{"compound": "In₂AlPAs₂", "space_group": "I-4m2", "method": "r2SCAN", "hole eff. mass (directional harmonic avg.) [mₑ]": 0.167}
{"compound": "TiSiN", "space_group": "I41md", "method": "optB88-vdW", "remark": "doubtful: it includes the strain energy of another functional's geometry", "formation energy per atom [eV per atom]": -0.69}
{"compound": "calcium cyanamide (CaCN₂)", "space_group": "R-3m", "method": "GW (G0W0@PBE)", "calculated E_gap [eV]": 5.46}
{"compound": "ZnCd₃Se₄", "space_group": "P-43m", "method": "PET-OMAD-S (machine-learned potential)", "volume per atom [Å³ per atom]": 26.6}
{"compound": "TiMoGe", "space_group": "R3m", "method": "MACE-MPA-0 (machine-learned potential)", "remark": "doubtful: it relaxed to a cell whose proportions differ from the given one's by over 8%; without LO-TO splitting", "ω_max(Γ) [cm⁻¹]": 215}
{"compound": "vanadium dihydride (VH₂)", "space_group": "Fm-3m", "system": "using the NbH₂ cell parameters", "method": "PBEsol", "magnetic moment [Bohr magnetons per atom]": 0.00}
{"compound": "Cd₄TeS₃", "space_group": "Cm", "method": "PBEsol", "mean separation ⟨d⟩ between sulfur and its 4 closest neighbors [Å]": 2.553, "mean separation ⟨d⟩ between tellurium and its 4 closest neighbors [Å]": 2.748}
{"compound": "Mo₂Al₃", "space_group": "I4/mmm", "method": "PET-OMat-S (machine-learned potential)", "stiffness matrix element C44 [GPa]": 76.60, "VRH Poisson's ratio": 0.289}